First-principles data

PET-MAD-S 1.6 (machine-learned potential) gives WTiSn₂S₈ in C2/m an incompressibility of 40 GPa.
MACE-MPA-0 (machine-learned potential) predicts that Y2NiMg in P4/mmm has an incompressibility of 51 GPa.
DFT (PBEsol) gives AlIn₃P₂Sb₂ in Cm an incompressibility of 56 GPa.
DFT (PBEsol) predicts that Ag₃Cu₂ in C2/m has an incompressibility of 134 GPa.
PET-OMAD-S (machine-learned potential) gives Ru₅Pt₃ in P6̄m2 an incompressibility of 298 GPa.
DFT (PBEsol) predicts that BaSrZn₂ in P4/mmm has an incompressibility of 26 GPa.
DFT (PBEsol) gives ScSe in P6₃/mmc an incompressibility of 91 GPa.
DFT (PBEsol) predicts that MgHgS₂ in P3m1 has an incompressibility of 58 GPa.
DFT (PBEsol) gives Li₂BaSrP₂ in Imm2 an incompressibility of 45 GPa.
DFT (PBEsol) predicts that MoW₃O₈ in Pm3̄m has an incompressibility of 307 GPa.
DFT (LDA) predicts that Mg3CdO4 in R-3m has an incompressibility of 166 GPa.
PET-OMAD-S (machine-learned potential) predicts that InAlO₂ in P6₃/mmc has an incompressibility of 161 GPa.
DFT (PBEsol) predicts that PtCu₄ in I4/m has an incompressibility of 191 GPa.
PET-MAD-S 1.6 (machine-learned potential) gives Rb₂AuBr in Cmcm an incompressibility of 13 GPa.
PET-OMAD-S+D3(BJ) (machine-learned potential) gives YGa₄N₅ in I4/m an incompressibility of 188 GPa.
hybrid DFT (HSE06) predicts that BaSrNb₂O₆ in Fm3̄m has an incompressibility of 193 GPa.